Computed values

| Compound | System | Theory | Result |
|---|---|---|---|
| gaseous HfOBr2⁻ | doublet, anion of: dibromooxohafnium | ωB97X-D3(BJ) | interatomic distance d(Hf-O) 1.773 Å; center-to-ligand Hf-Br separation 2.595 Å; Br–Hf–Br angle 125 degrees; angle subtended at Hf by Br and O 114 degrees |
| transition state of the gas-phase reaction Hf(CH3O)(MeCp)2(CH3) + Si(OH)(NH2)3 → Hf(OSi(NH2)3)(MeCp)2(CH3) + CH3OH | singlet path; second reactant: a molecular model of a silanol on nitride; surface modeled: silicon nitride | ωB97X-D3(BJ) | d(Hf–O) of the breaking bond 2.18 Å; order of the breaking hafnium-oxygen bond from Mayer analysis 0.61; d(H–O) of the breaking bond 1.17 Å; order of the breaking hydrogen-oxygen bond from Mayer analysis 0.44; forming Hf–O bond length 2.32 Å; Mayer bond order of the developing hafnium–oxygen bond 0.49 |
| second intermediate in the aqueous cleavage of the Hf-O bond of Hf(OH)3-OHf(OH)3 (a cluster model of HfO2) by NH2OH (by its O) | 3 further explicit waters, etchant at 1 mol/L, a path on which the metal first binds the new group; at this point: with the bond whole and a new group other than water on the metal | B3LYP-D4/C-PCM | d(Hf–O) for the bond to the leaving group 2.180 Å |
| reactant complex of the gas-phase reaction Hf(CH3O)3Cp + Si(OH)(NH2)3 → Hf(OSi(NH2)3)(CH3O)2Cp + CH3OH | singlet; second reactant: a molecular model of a silanol on nitride; surface modeled: silicon nitride | ωB97X-D3(BJ) | d(Hf–O) for the bond broken by the reaction 2.05 Å; MBO(Hf–O) for the bond broken during the reaction 0.77; d(H–O) for the bond broken by the reaction 0.99 Å; MBO(H–O) for the bond broken during the reaction 0.85; hafnium–oxygen distance for the bond that the reaction forms 3.82 Å; Hf-O Mayer bond order (bond formed by the reaction) 0.03 |